DFT results

Calculations on CuScO2, doped with 10^20.5 cm⁻³ Ca, grown at 450 °C with anion share 1 and copper share 0.5 and 10^−0.5 bar of hydrogen, annealed at 450 °C with VASP (PBEsol with hybrid band edges) (remark: hydrogen from H2 or its compound with the anion, whichever gives it the lower chemical potential) yield an acceptor level of 0.256 eV.

With HSE06 with charged-cell correction, we obtain for 4H-SiC, doped with 10^20.4 cm⁻³ Al, grown at 2200 °C with anion share 1 an acceptor level of 0.213 eV.

Calculations on a crystal of GaN with magnesium doping of 10^15.7 per cm³, thermally annealed at 850 °C following 900 °C growth at anion share 1 under hydrogen at 10^0 bar with VASP (PBEsol with hybrid band edges) (remark: hydrogen from H2 or its compound with the anion, whichever gives it the lower chemical potential) yield an acceptor level of 0.529 eV.

Calculations on a crystal of Cu2O with lithium doping of 10^18 per cm³, thermally annealed at 400 °C following 1100 °C growth at anion share 0.7 under hydrogen at 10^−2 bar with HSE06 with PBEsol spin-orbit and vibrational shifts (remark: hydrogen from H2 or its compound with the anion, whichever gives it the lower chemical potential) yield an acceptor level of 0.145 eV.

Calculations on a crystal of GeO2 with aluminum doping of 10^16.3 per cm³, thermally annealed at 1300 °C following 1300 °C growth at anion share 1 under hydrogen at 10^0 bar with VASP (PBEsol) (remark: hydrogen from H2 or its compound with the anion, whichever gives it the lower chemical potential) yield an acceptor level of 0.112 eV.

Calculations on WSe2, doped with 10^20.6 cm⁻³ Nb, grown at 1100 °C with anion share 0.6 with HSE06 with charged-cell correction yield an acceptor level of 0.139 eV.

With HSE (33% exact exchange), we obtain for CuGaSe2 with 40% CuGaS2, doped with 10^20.55 cm⁻³ Zn, grown at 950 °C with anion share 1 and copper share 1 an acceptor level of 0.0585 eV.

With VASP (PBEsol with hybrid band edges), we obtain for GaAs:Be (32% AlAs, [Be] = 10^20.4 cm⁻³, growth temperature 900 °C, anion share 0.5) an acceptor level of 0.0358 eV and a supersaturation of 0.0936 eV.

With our DFT code (r2SCAN), we obtain for CuAlS2 with 10^16.5 beryllium dopant atoms per cubic centimetre, synthesized at 925 °C with the anion share set to 1 and the copper share to 1 an acceptor level of 0.215 eV and a supersaturation of -1.13 eV.

Calculations on aluminum-doped 4H-SiC with a doping concentration of 10^19.6 cm⁻³, grown at 1950 °C, an anion share of 0.5 and a hydrogen pressure of 10^−1 bar with HSE06 with charged-cell correction (remark: hydrogen from H2 or its compound with the anion, whichever gives it the lower chemical potential) yield an acceptor level of 0.213 eV.

Calculations on BAs:Be ([Be] = 10^19.43 cm⁻³, growth temperature 700 °C, anion share 0.25) with HSE (25% exact exchange, 33% in cubic BN) yield an acceptor level of 0.0488 eV.

With HSE06 with charged-cell correction, we obtain for WS2:Nb ([Nb] = 10^20.27 cm⁻³, growth temperature 900 °C, anion share 0.4) an acceptor level of 0.177 eV.